Calculated properties

In-Zn-O in the amorphous phase (In:Zn at. ratio 1:2), In atom (bonded to 6 O; 3.80 Å from the defect) at interstitial H (charge -1; as H on metal; nearest metals Zn at 1.6 Å, In at 1.9 Å, Zn at 2.1 Å, Zn at 2.6 Å and Zn at 3.2 Å) by LAK on r²SCAN geometries (remark: such values missed their lab check, which had only other elements; a learned potential made the glass; usually not the lowest form at this charge) => ¹¹⁵In C_Q 159 MHz
aqueous-phase hydrolysis of the Sc-O linkage by H₃O⁺ in the ScCl₂(H₂O)-OSc(OH)₂(H₂O) cluster representing Sc₂O₃, hydrolytic pathway, 1 M etchant, 3 added explicit waters by ωB97M-V/SMD//B3LYP-D4 (remark: this method missed its lab check; includes the metal's uptake of water; the metal may hold too few waters; forms with a further bridge, which can be much lower, were left out) => electronic complexation energy (reactant complex minus separated reactants) -220.2 kJ mol⁻¹, ΔE_elec(TS, Sc–O cleavage) vs. separated reactants -166.0 kJ mol⁻¹, electronic energy change from the isolated reactants to the product complex -169.2 kJ mol⁻¹
silicon (100) (clean p(2×2) buckled-dimer starting surface, added fluorine coverage 13.5 nm⁻²), one impact of a neutral 35 eV Ar atom, perpendicular incidence, target point 0.1 Å from the highest Si, line 1.30 Å from F lying 0.8 Å above the top and 1.50 Å from F lying 0.6 Å above the top, substrate at 0 K by r²SCAN+rVV10 on r²SCAN geometries (remark: not checked against measurements; one trajectory, not a mean) => permanent energy change of the relaxed substrate and any sputtered or scattered species at rest, referenced to the unbombarded substrate and free projectile 2.51 eV
Mo(110)/w-Al₀.₆₇Sc₀.₃₃N(0001)/Mo(110) capacitor in short circuit, 8 cation planes thick, ordered alloy with zigzag chains of the rarer cation, bcc Mo strained to fit the film, abrupt single-domain model, with Sc in place of all the outermost cations at its top interface, polarized away from the top interface, planes counted from the interface that the polarization points away from by r²SCAN+rVV10 (remark: not checked against measurements) => out-of-plane polar offset Δz(cation–anion) at cation plane 1 0.87 Å, out-of-plane polar offset Δz(cation–anion) at cation plane 2 0.65 Å, out-of-plane polar offset Δz(cation–anion) at cation plane 3 0.56 Å, out-of-plane polar offset Δz(cation–anion) at cation plane 4 0.56 Å, out-of-plane polar offset Δz(cation–anion) at cation plane 5 0.56 Å, out-of-plane polar offset Δz(cation–anion) at cation plane 6 0.56 Å
Ni-Al compound NiAl (#221), [100] tensile test under a steady hydrostatic tensile preload of 2 GPa, otherwise free to deform, stress and strain zeroed after preloading by r²SCAN => transverse strain along [010] at 30% tensile strain -9.5 %, transverse strain along [010] at 32.5% tensile strain -9.8 %, transverse strain along [010] at 35% tensile strain -10.1 %, transverse strain along [010] at 37.5% tensile strain -10.3 %
bare Ru(0001), band of the C-C stretch of CH bonded to two C and Co (the lower in wavenumber of 2 such; one mode per cell) at the reacting site after the step CoCp(CO)2 → Co(C5H5)(CO)* + CO*, 1.0 nm² cell by rev-vdW-DF2 (remark: the product may have lower forms) => average length of the bonds undergoing the stretching vibration 1.432 Å
clean Ta(110), Cl atom (in Cl2Ti; bonded to Ti, and to 2 Ta of the surface; one of 2 alike) of the adsorbed product of the step TiCl3* → TiCl2* + Cl* (earlier: TiCl4 dissociates at its bond to Cl), 0.81 nm⁻² coverage by r²SCAN ΔSCF on r²SCAN+rVV10 geometries (remark: not checked against measurements; may be in another magnetic state; the product may have lower forms) => Cl 2p3/2 binding energy shift relative to Cl bonded to Ti in gas-phase TiCl₄ (work function of the adsorbate-free surface added) -1.44 eV, Cl 2p3/2 BE shift, initial-state part (adsorbate-free surface WF added, reference: Cl bonded to Ti in gas-phase TiCl₄) 1.03 eV, Cl 2p3/2 BE shift due to final-state effects, referenced to Cl bound to Ti in TiCl₄ vapor (WF of the adsorbate-free surface added to the BE) -2.47 eV
clean (110)-oriented GaSb surface, reaction As(CH3)3(g) → As(CH3)2* + CH3* (dissociative adsorption; As(CH3)2 goes to the Sb atom and CH3 to the Ga atom) at two bonded surface atoms (bare Ga and bare Sb), lateral cell area of 1.58 nm² by HSE06-D3(BJ)//r²SCAN+rVV10 (remark: r2SCAN+rVV10 missed its lab check on barriers; a lower path may exist; one fragment hasn't reached its own site) => activation energy from the adsorbed state 2.56 eV, E_TS − E(separated reactants) 1.18 eV
orthorhombic Hf0.5Zr0.5O2 between TiN(111) electrodes with 5.6 more O per nm², O atom (bonded to 3 Ti at 2.18 to 2.19 Å and 2 Zr at 2.27 to 2.36 Å; 2.9 Å from the defect's centre; 1.3 Å outside the electrode's outer plane that the polarization points away from) at H on O's site (1.2 Å outside the electrode's outer plane that the polarization points away from) in a stack by PBEsol ΔSCF on r²SCAN geometries (remark: atoms' shifts narrowly missed their lab check; one small model of the interface; the oxide has a head-to-head domain wall; the oxide's binding energies are probably too high) => O 1s XPS peak position in binding energy (E_F = 0, calibrated to one measured peak) 531.49 eV
CdTe (F-43m), N on Te's site at the Te core of the 30° Shockley partial, Burgers vector 1/6⟨112⟩, line along ⟨110⟩, glide plane (111), lowest core structure found, one defect per 18.5 Å of line by HSE06 on r²SCAN geometries (remark: not checked against measurements) => stable q (core site, E_F 57% of the way from VBM to CBM) 1 e, stable q (bulk site, E_F 57% of the way from VBM to CBM) -1 e
NH₂* + O* -> NH* + OH* on Al/Ru-terminated RuAl (110) by rev-vdW-DF2 (remark: this method missed its lab check) => energy barrier measured from the isolated adsorbed reactants 0.99 eV
adsorbed Fe cluster of size n = 4 on Rh(111), putative global minimum, unreacted with the surface by r²SCAN+rVV10 (remark: this method missed its lab check; the slab's magnetism may be an artefact) => binding energy per atom relative to isolated adatoms (positive = bound) 0.22 eV, E_(N−1) + E_1 − E_N (adsorbed clusters and isolated adatom) 0.37 eV, energy per atom relative to the bulk metal 0.39 eV, energy released per atom on forming the adsorbed cluster from free gas-phase atoms (positive if exothermic) 4.49 eV, E_frag (2 + 2 atoms, fragments adsorbed) 0.60 eV
amorphous SiO₂ with 4.1 OH/nm², band of the bend of OH bonded to Si (mixed with the motion of the slab's own bonds; the lower in wavenumber of 2 such; one mode per cell) at the reacting site before the step O-H* + Si2Cl6 → O-Si(SiCl3)Cl2* + HCl (SiCl3 = trichlorosilyl), A_cell = 1.5 nm² by GGA-PBEsol (remark: not checked against measurements; one small patch, and a learned potential made the glass; less sure, as it couples to atoms that were held) => IR intensity per cell from the dynamic dipole normal to the surface 21 km/mol
Pca2_1 Hf₀.₅Zr₀.₅O₂ (001) slab in vacuum (6 cation layers), c polar axis, Hf and Zr ordered in alternate planes, 1×2 lateral cell, 2 pairs of OH⁻ (positive face) and H⁺ (negative face), 2 Sm at Hf sites plus 1 O vacancy per 53 Å² cell, dopants in the innermost layers by PBEsol on r²SCAN+rVV10 geometries (remark: not checked against measurements; the doped film is only metastable; includes a rearrangement of a face) => Sm incorporation energy from bixbyite Sm₂O₃ with monoclinic HfO₂ formed -0.109 eV per Sm
alpha-Al₂O₃ (#167), Zr-Hf pair (Zr(Al)–Hf(Al)), charge -1, spin 1/2, about C1 symmetry, nucleus: Al with 6 O at 1.74 to 2.06 Å, 3.33 Å from the atom with the most spin, mean of 2 alike by HSE => ²⁷Al C_Q -10.2 MHz, η 0.26, atomic spin population (Voronoi partitioning) 0.003 electrons, N_s↑ − N_s↓ in the atom's PAW sphere 0.002 electrons, p-projected spin magnetization within the atom's PAW sphere 0.002 electrons, atomic d spin population ρ_d (PAW sphere) 0.001 electrons
bixbyite In₂O₃, vacancy-N pair (v(In)–N(O)), at the In site with 6 O neighbors (average distance 2.19 Å), spin moment 0 μB in the +2 charge state and 1 μB in the +1 charge state by DD-r²SCAN (remark: it has rearranged away from the named sites; one charge is never the lowest (negative U); the host also self-traps holes; such barriers missed their lab check, and real ones can be far lower) => classical activation energy for hole capture at charge +1, from the CC diagram 0.24 eV
monoclinic ZrO₂ (#14), F-Cl pair (Fᵢ–Cl(O)), charge +1, spin 1/2, on the O site with 3 Zr at a mean 2.09 Å, about C1 symmetry, nucleus: F with 3 Zr at 2.19 to 2.50 Å, 1 O at 2.40 Å and 1 Cl at 2.49 Å, part of the defect, 3.96 Å from the atom with the most spin by HSE (remark: this charge is never the stable one) => atomic spin population (Voronoi partitioning) 0.006 electrons, p-projected spin magnetization within the atom's PAW sphere 0.004 electrons
monoclinic HfO₂ (#14), Cu-S pair (Cuᵢ–S(O)), charge 0, spin 1/2, on the O site with 3 Hf at a mean 2.08 Å, about C1 symmetry, nucleus: O with 4 Hf at 2.14 to 2.28 Å, 3.01 Å from the atom with the most spin by DD-PBE0 on HSE06 geometries (remark: this charge is never the stable one) => a_iso(¹⁷O) -14.2 MHz, anisotropic ¹⁷O hyperfine coupling constant b (A∥ = a + 2b) -7.23 MHz, quadrupolar coupling constant χ of oxygen-17 -0.43 MHz, atomic spin population (Voronoi partitioning) 0.067 electrons
beta-Ga2O3 (C2/m), Li on Ga's site next to N on O's site, charge +1, spin 1, on the Ga site with 4 O at a mean 1.84 Å and the O site with 3 Ga at a mean 1.91 Å, about C1 symmetry, nucleus: Ga with 5 O at 1.92 to 2.04 Å and 1 N at 2.20 Å, 2.2 Å from the atom with the most spin by HSE (remark: the sign means little, as η is near 1) => nuclear quadrupole coupling constant (NQCC) of gallium-69 17.1 MHz, η 0.95
F-covered 4H-SiC(112̄0) (bare starting surface, 11.2 F nm⁻²), removal of one surface atom as SiF3(g), A = 1.07 nm² per surface cell by rev-vdW-DF2//r²SCAN+rVV10 (remark: not checked against measurements; a rebuilt layer, which a real surface needn't reach; an upper bound) => E_removal (easiest site found, any ligands from the surface) 3.79 eV
single Al adatom at an Sb-substituted A-type step of Al(111), with every second edge atom replaced by Sb by GGA-PBEsol (remark: the adatom is metastable, as it's lower once it enters or rearranges the surface; the added element's arrangement is assumed) => E(step foot) − E(terrace) -0.519 eV
amorphous 3:2:1 indium-gallium-zinc oxide, O atom (bonded to 1 In and 2 Ga; to 2 In and 2 Ga without the defect; 3.88 Å from the defect) at an O vacancy (charge 0; the missing O was bonded to 1 In and 2 Ga; nearest metals In at 1.7 Å, Ga at 1.8 Å, Ga at 2.6 Å, Ga at 3.1 Å and In at 3.8 Å) by HSE06 on r²SCAN geometries (remark: such values missed their lab check; a learned potential made the glass) => ¹⁷O NMR quadrupolar coupling parameter C_Q 4.14 MHz
p(2×2)-O/Ir(111) (0.25 ML, fcc hollow), surface Ir atom (bonded to O and 9 Ir, and to Br of the adsorbate; 1.1 Å below the adsorbate-free surface's top heavy atom) beside intact adsorbed SiBr4, 0.98 nm⁻² coverage by RPBE ΔSCF on r²SCAN+rVV10 geometries (remark: its lab check passed, but had no case like this; at best metastable, as a reacted form is lower) => BE(Ir 4f7/2) relative to the Fermi edge with single-line experimental calibration 60.75 eV, Ir 4f7/2 chemical shift referenced to the substrate's own Ir 4f7/2 line -0.06 eV
decomposition of adsorbed Hf(NH)F₂ to adsorbed HfF₂ and adsorbed NH on Hf/N-terminated HfN(100) by RPBE//rev-vdW-DF2 => forward activation barrier from the adsorbed reactant 2.24 eV
the aqueous oxidation of the Si-H bond of Si(GeH3)3-H (a cluster model of SiGe) by H2O2 with F⁻, 3 further explicit waters, etchant at 1 mol/L, its parts already together, multistep oxidation by LC-ωPBE-D3(BJ)/SMD//B3LYP-D4 (remark: this method missed its lab check) => Gibbs free energy of activation ΔG‡ at 25 °C for the greatest climb from the reactants or any previously reached minimum 157.9 kJ mol⁻¹, log10(k_Eyring/s⁻¹) per bond at 25 °C with 1 mol/L pre-associated etchant -14.9
(0001)-cut slab of B4 (wurtzite, P63mc) ZnO with 7 cationic layers and vacuum on both sides, 2×2 supercell, 2 × (OH⁻ on the +P face, H⁺ on the −P face), 1 Ca_Zn per 36 Å² cell in the outermost +P cation layer by one-shot HSE06 on r²SCAN+rVV10 orbitals and geometries (remark: not checked against measurements) => solution energy (taking up rock-salt CaO and giving off wurtzite ZnO) -0.494 eV per Ca
C (#227), divacancy (v(C)–v(C)), spin magnetic moments of 0 and 1 μB in charge states +2 and +1, respectively by HSE (remark: such barriers missed their lab check, and real ones can be far lower) => classical activation energy for hole capture at charge +1, from the CC diagram 0.08 eV, Marcus barrier for hole capture in charge state +1 0.08 eV
the reactant complex of the gas-phase protolysis Ti(NH2)2I2 + NH3 → Ti(NH2)3I + HI, singlet by ωB97X-D3(BJ) => length of the Ti–I bond that is cleaved in the reaction 2.63 Å, Ti–I Mayer BO (bond cleaved in the reaction) 0.98, length of the H–N bond that is cleaved in the reaction 1.02 Å, H–N Mayer BO (bond cleaved in the reaction) 0.96, Ti–N separation for the bond created by the reaction 2.31 Å, Mayer bond order of the Ti–N bond formed in the reaction 0.35
bare MgO(100), ordered monolayer of the thiol C4H10S (R-SH → RS* + H*, R = butyl, H* on a surface anion), 4.55 molecules per nm², 2 per cell by r²SCAN+rVV10 on rev-vdW-DF2 geometries (remark: this kind of calculation missed its lab check; such changes were mostly too negative; protons moved, so the layer isn't quite the equation's product) => work function shift ΔΦ on coating (vacuum-level step, excluding band bending) 0.68 eV
clean anatase-TiO₂(101), reaction SiH(NMe2)3 → SiH(NMe2)2* + NMe2* (dissociative adsorption), lateral cell size 1.16 nm² by r²SCAN+rVV10 (remark: charges from the smooth valence density) => effective Bader charge at the TS geometry of the Ti atom taking part in the reaction 2.30 e, effective Bader charge at the TS geometry of the O atom taking part in the reaction -1.36 e, effective Bader charge at the TS geometry of the Si atom taking part in the reaction 2.98 e, effective Bader charge at the TS geometry of the N atom taking part in the reaction -1.27 e
rutile SnO₂ (#136), Be incorporated on the Sn sublattice (Be(Sn)) by DD-RSH-CAM (remark: this charge state isn't settled) => off-center distance of the Be dopant, charge state +1 1.08 Å, Be–O nearest-neighbour bond length for charge 0 1.58 Å, off-center distance of the Be dopant, charge state 0 1.02 Å
amorphous InGaZnO4 with 6.9 OH per nm², band of the O-H stretch of weakly hydrogen-bonded OH bonded to two Zn (one mode per cell) at the reacting site before the step O-H* + O-SiH3* → (O)2SiH2* + H2 (earlier: SiH3(NiPr2) binds at O-H and loses NiPr2 as HNiPr2), 1.2 nm² cell by rev-vdW-DF2 (remark: one small patch, and a learned potential made the glass) => average length of the bonds undergoing the stretching vibration 0.983 Å